According to TASK, an O-containing N vacancy near the interface of a SiO₂ layer on Si₃N₄ (1.8 Å deep in a-Si₃N₄, measured from interface 1) (remark: one site in one model; a metastable level in HSE06; the same calculation in HSE06 missed its lab check) has a +1/0 CTL referenced to the VBM of amorphous Si₃N₄ of 2.09 eV and a 0/-1 CTL referenced to the VBM of amorphous Si₃N₄ of 1.99 eV.